Calculated properties

CCSD(T)//ωB97X-D3(BJ) run on gas-phase dissociation CH2=CMeCOOMe → CH3C(CH2)C(O)OCH2 + H, parent molecule: methyl methacrylate (remark: not checked against measurements; a structure keeps a stray imaginary mode) finished: bond dissociation energy D_0 = 4.21 eV
ωB97M-V//ωB97X-D3(BJ) run on gas-phase dissociation HNEtMe → NHEt + CH3, parent molecule: ethylmethylamine (remark: not checked against measurements) finished: bond dissociation energy D_0 = 3.42 eV
PBE0-D3(BJ)//ωB97X-D3(BJ) run on loss of OH from PH2(OH) to give PH2 in the gas phase (remark: not checked against measurements) finished: bond dissociation energy D_0 = 3.65 eV
B2GP-PLYP-D3(BJ)//ωB97X-D3(BJ) run on unimolecular decomposition of CrO2(NH2)2(g) to CrO(NH2)2(g) and O(g) (remark: not checked against measurements; the double hybrid and the other functionals disagree; a structure keeps a stray imaginary mode; spin-contaminated) finished: bond dissociation energy D_0 = 6.31 eV
PBE0-D3(BJ)//ωB97X-D3(BJ) run on gas-phase dissociation C6H5F → C6H4F (SMILES Fc1[c]cccc1) + H, parent molecule: fluorobenzene (remark: not checked against measurements) finished: bond dissociation energy D_0 = 4.77 eV
PBE0-D3(BJ)//ωB97X-D3(BJ) run on the gas-phase dissociation TeH(SMe) → Te(SMe) + H (remark: not checked against measurements) finished: bond dissociation energy D_0 = 2.45 eV
CCSD(T)//ωB97X-D3(BJ) run on the gas-phase dissociation YCl2(NHMe) → YCl2 + NHMe (remark: not checked against measurements) finished: bond dissociation energy D_0 = 4.07 eV
ωB97M-V//ωB97X-D3(BJ) run on unimolecular decomposition of ZrBr2(g) to ZrBr(g) and Br(g) (remark: not checked against measurements; a ground state's spin is unsure) finished: bond dissociation energy D_0 = 4.61 eV
r2SCAN-D4//ωB97X-D3(BJ) run on the gas-phase dissociation IrO2F → IrOF + O (remark: not checked against measurements) finished: bond dissociation energy D_0 = 4.77 eV
CCSD(T)//ωB97X-D3(BJ) run on gas-phase dissociation GeEtCl → GeEt + Cl (remark: not checked against measurements) finished: bond dissociation energy D_0 = 4.13 eV
PBE0-D3(BJ)//ωB97X-D3(BJ) run on loss of NH2 from TaO(NH2)2 to give TaO(NH2) in the gas phase (remark: not checked against measurements) finished: bond dissociation energy D_0 = 4.61 eV
r2SCAN-D4//ωB97X-D3(BJ) run on gas-phase dissociation Y(OMe)2 → Y(OMe) + OCH3 (remark: not checked against measurements) finished: bond dissociation energy D_0 = 4.62 eV
PBE0-D3(BJ)//ωB97X-D3(BJ) run on gas-phase dissociation tBuI → CH3CICH3 + CH3, parent molecule: tert-butyl iodide (remark: not checked against measurements) finished: bond dissociation energy D_0 = 3.53 eV
CCSD(T)//ωB97X-D3(BJ) run on the gas-phase dissociation IrOCl3 → IrCl3 + O (remark: not checked against measurements; some of this molecule's thresholds have a large triples correction) finished: bond dissociation energy D_0 = 3.96 eV
CCSD(T)//ωB97X-D3(BJ) run on gas-phase dissociation SiI(OMe)2 → Si(OMe)2 + I (remark: not checked against measurements) finished: bond dissociation energy D_0 = 1.21 eV
ωB97M-V//ωB97X-D3(BJ) run on unimolecular decomposition of RuO(OH)2(g) to Ru(OH)2(g) and O(g) (remark: not checked against measurements; a ground state's spin is unsure) finished: bond dissociation energy D_0 = 4.48 eV